| Compound | System | Method | Remark | Result |
|---|---|---|---|---|
| amorphous SiO$_{2}$ with a surface OH concentration of 4.1 × 10¹⁴ cm⁻² | etch step (*O)3Si(OH) + COF2(g) → (*O)3SiF + COF(OH)(g) (COF2 replacing OH), at one SiO₄ unit with initial-state Si–O distances of 1.59, 1.61, 1.64 and 1.65 Å, lateral cell area 1.45 nm² | rev-vdW-DF2//r²SCAN+rVV10 | r2SCAN+rVV10 missed its lab check on barriers; one patch of a glass that a learned potential made; one site of one small amorphous model; the surface is metastable, as it has a lower form | activation energy from the adsorbed state 1.31 eV; transition-state energy relative to the separated reactants 0.91 eV; reverse reaction barrier with the products still adsorbed 1.94 eV |
| otherwise Cl-covered Si(001)-2×1 | reaction Si2H6(g) → Si2H5* + H* (dissociative adsorption) at the two atoms of one dimer (bare Si and bare Si), 2.36 nm² cell | RPBE//r²SCAN+rVV10 | r2SCAN+rVV10 missed its lab check on barriers | activation energy from the adsorbed state 0.34 eV; transition-state energy relative to the separated reactants 0.33 eV; reverse activation energy 1.88 eV |